r2SCAN+rVV10 gives one adsorbed Hf atom on an Al(111) substrate an adatom–Al bond length (shortest) at the most stable site of 2.46 Å, a vertical adatom height in the most favourable adsorption site, referenced to the clean surface's outermost atom of 1.72 Å and an abs(μ_spin) on the adatom (Hirshfeld, lowest site) of 0.00 μ_B.